- an isolated pair of neutral Zn and Ta atoms, lowest electronic state found, relative to the separate atoms: scalar-relativistic MP2 (remark: not checked against measurements) V(r = 0.8 Å) 427.4 eV, V(r = 0.9 Å) 254.2 eV
- isolated neutral Al–Cl atom pair, lowest electronic state found, relative to the separated-atom limit: scalar-relativistic LDA (remark: not checked against measurements) V(r = 0.4 Å) 1073.1 eV, V(r = 0.45 Å) 792.1 eV, V(r = 0.5 Å) 583.1 eV, V(r = 0.6 Å) 332.9 eV, V(r = 0.7 Å) 203.6 eV, V(r = 0.8 Å) 131.9 eV
- an isolated pair of neutral Be and Sn atoms, lowest electronic state found, relative to the separate atoms: scalar-relativistic MP2 (remark: not checked against measurements) V(r = 1.5 Å) 6.209 eV, V(r = 1.6 Å) 3.774 eV, V(r = 1.8 Å) 1.119 eV, V(r = 2 Å) -0.167 eV, V(r = 2.2 Å) -1.031 eV
- isolated neutral Cl–Y atom pair, lowest electronic state found, relative to the separated-atom limit: scalar-relativistic LDA (remark: not checked against measurements) V(r = 1.1 Å) 79.92 eV, V(r = 1.2 Å) 53.24 eV, V(r = 1.3 Å) 34.80 eV, V(r = 1.4 Å) 21.48 eV, V(r = 1.5 Å) 12.37 eV, V(r = 1.6 Å) 6.047 eV
- isolated neutral As–Ag atom pair, lowest electronic state found, relative to the separated-atom limit: scalar-relativistic CCSD(T) (remark: not checked against measurements) V(r = 1.4 Å) 26.04 eV, V(r = 1.5 Å) 16.02 eV, V(r = 1.6 Å) 9.572 eV, V(r = 1.8 Å) 2.676 eV, V(r = 2 Å) -0.169 eV, V(r = 2.2 Å) -1.226 eV
- isolated system of two neutral zinc atoms, lowest electronic state found, relative to the separated-atom limit: scalar-relativistic LDA (remark: not checked against measurements) V(r = 1.2 Å) 38.71 eV, V(r = 1.3 Å) 24.77 eV, V(r = 1.4 Å) 15.93 eV, V(r = 1.5 Å) 10.31 eV, V(r = 1.6 Å) 6.666 eV, V(r = 1.8 Å) 2.717 eV
- an isolated pair of neutral Zr and Ta atoms, lowest electronic state found, relative to the separate atoms: scalar-relativistic CCSD(T) (remark: not checked against measurements; lacks spin-orbit coupling, which matters here) V(r = 1.1 Å) 133.8 eV, V(r = 1.2 Å) 82.94 eV, V(r = 1.3 Å) 50.72 eV, V(r = 1.4 Å) 30.03 eV, V(r = 1.5 Å) 16.87 eV, V(r = 1.6 Å) 8.624 eV
- isolated neutral B–La atom pair, lowest electronic state found, relative to the separated-atom limit: scalar-relativistic Hartree-Fock (remark: not checked against measurements) V(r = 1.6 Å) 4.133 eV, V(r = 1.8 Å) 1.175 eV, V(r = 2 Å) -0.767 eV
- isolated neutral Ca–In atom pair, lowest electronic state found, relative to the separated-atom limit: scalar-relativistic PBE0 (remark: not checked against measurements) V(r = 0.25 Å) 10129.5 eV, V(r = 0.3 Å) 6695.4 eV, V(r = 0.35 Å) 4510.3 eV, V(r = 0.4 Å) 3165.9 eV, V(r = 0.45 Å) 2296.0 eV, V(r = 0.5 Å) 1712.7 eV
- isolated neutral Co–Kr atom pair, lowest electronic state found, relative to the separated-atom limit: scalar-relativistic ωB97M-V (remark: not checked against measurements) V(r = 2 Å) 1.898 eV, V(r = 2.2 Å) 1.085 eV, V(r = 2.4 Å) 0.710 eV, V(r = 2.6 Å) 0.547 eV, V(r = 2.8 Å) 0.351 eV
- isolated neutral H–Cd atom pair, lowest electronic state found, relative to the separated-atom limit: scalar-relativistic MP2 (remark: not checked against measurements) V(r = 1.2 Å) 2.476 eV, V(r = 1.3 Å) 1.112 eV, V(r = 1.4 Å) 0.284 eV, V(r = 1.5 Å) -0.186 eV
- isolated neutral Se–I atom pair, lowest electronic state found, relative to the separated-atom limit: scalar-relativistic Hartree-Fock (remark: not checked against measurements) V(r = 1.3 Å) 67.93 eV, V(r = 1.4 Å) 46.12 eV, V(r = 1.5 Å) 30.86 eV, V(r = 1.6 Å) 20.22 eV, V(r = 1.8 Å) 7.879 eV, V(r = 2 Å) 2.318 eV
- an isolated pair of neutral Sc and Nb atoms, lowest electronic state found, relative to the separate atoms: scalar-relativistic CCSD(T) (remark: not checked against measurements) V(r = 0.4 Å) 2844.8 eV, V(r = 0.45 Å) 2034.7 eV, V(r = 0.5 Å) 1500.1 eV, V(r = 0.6 Å) 862.9 eV, V(r = 0.7 Å) 518.9 eV, V(r = 0.8 Å) 310.3 eV
- isolated neutral H–Cl atom pair, lowest electronic state found, relative to the separated-atom limit: scalar-relativistic CCSD(T) (remark: not checked against measurements) V(r = 0.05 Å) 3523.3 eV, V(r = 0.07 Å) 2260.2 eV, V(r = 0.1 Å) 1353.8 eV, V(r = 0.125 Å) 954.9 eV, V(r = 0.15 Å) 706.0 eV, V(r = 0.2 Å) 427.5 eV
- isolated neutral H–Nb atom pair, lowest electronic state found, relative to the separated-atom limit: scalar-relativistic Hartree-Fock (remark: not checked against measurements) V(r = 0.05 Å) 7834.1 eV, V(r = 0.07 Å) 4905.8 eV, V(r = 0.1 Å) 2875.5 eV, V(r = 0.125 Å) 1997.9 eV, V(r = 0.15 Å) 1450.7 eV, V(r = 0.2 Å) 843.1 eV
- isolated neutral Ar–Lu atom pair, lowest electronic state found, relative to the separated-atom limit: scalar-relativistic r2SCAN (remark: not checked against measurements) V(r = 1.3 Å) 42.58 eV, V(r = 1.4 Å) 29.53 eV, V(r = 1.5 Å) 20.57 eV, V(r = 1.6 Å) 14.34 eV, V(r = 1.8 Å) 6.941 eV, V(r = 2 Å) 3.386 eV